DFT results

| Formula | Symmetry | Case | Theory | Remark | Result |
|---|---|---|---|---|---|
| ZrSi | Cmcm | Zr vacancy | DFT-r2SCAN | this method missed its lab check on diffusion in compounds | effective defect formation energy in the stoichiometric compound at 300 °C 2.27 eV |
| orthorhombic TiSi2 | Fddd | V_Si defect, lattice parameters ordered a < b < c | RPBE | the same calculation in r2SCAN missed its lab check on diffusion in compounds | effective defect formation energy in the stoichiometric compound at 300 °C 2.33 eV |
| Mo5Si3 | I4/mcm | Si vacancy | DFT-PBEsol | the same calculation in r2SCAN missed its lab check on diffusion in compounds | effective defect formation energy in the stoichiometric compound at 300 °C 1.68 eV |
| Cu2Al3 | P-3m1 | interstitial Cu | DFT-PBEsol | not checked against measurements | effective defect formation energy in the stoichiometric compound at 300 °C 0.35 eV |
| orthorhombic Al2Ti | Cmmm | titanium-on-aluminum-site plus aluminum monovacancy pair, cell chosen so that a < b | RPBE | the same calculation in r2SCAN missed its lab check on diffusion in compounds; uses lower magnetic states in which it wasn't relaxed | effective defect formation energy in the stoichiometric compound at 300 °C 2.50 eV |
| the Si adatom on Si-terminated I4/mmm Pt2Si(110) | - | ideal cut, lowest-energy termination | DFT-PBEsol | not checked against measurements | 300 °C effective formation energy referred to the bulk crystal at stoichiometry 1.64 eV |
| ScSi | Cmcm | interstitial Si | DFT-PBEsol | not checked against measurements | effective defect formation energy in the stoichiometric compound at 300 °C 2.95 eV |
| Al vacancy on Al-terminated fluorite PtAl2(111) | - | unreconstructed, termination with the lowest surface energy | DFT-PBEsol | not checked against measurements | 300 °C effective formation energy referred to the bulk crystal at stoichiometry 1.18 eV |